First-principles data

1. K2SiN2(010) (space group Ibam): r²SCAN surface energy σ 0.39 J/m²
2. Sr3CaO4 (space group Pm-3m), (310) surface: r²SCAN surface energy σ 0.87 J/m²
3. BaCa2P2 (space group P-3m1), (20-21) surface: r2SCAN+rVV10 surface energy σ 0.76 J/m²
4. H-lanthanum borate(11-2) (space group P21/m): r²SCAN surface energy σ 0.81 J/m²
5. TiTmGe(001) (space group P4/nmm): r²SCAN surface energy σ 0.91 J/m²
6. IrTiGe(110) (space group Ima2): r²SCAN surface energy σ 1.66 J/m²
7. Ru5Zr2Si3(081) (space group Cmc21): r²SCAN surface energy σ 2.42 J/m²
8. Ta7HoO19(10-12) (space group P-6c2): r²SCAN surface energy σ 1.28 J/m²
9. Cu2Al2Te3S (space group C2), (001) surface: r2SCAN+rVV10 surface energy σ 0.57 J/m²
10. Sc2MnSe2S2(40-1) (space group Cm): r²SCAN surface energy σ 0.54 J/m²
11. MnCoN2(0001) (space group R3m): r²SCAN surface energy σ 1.06 J/m²
12. HgAg2TeBr2(110) (space group Cmc21): r2SCAN+rVV10 (remark: perhaps lowered by a distortion) surface energy σ 0.24 J/m²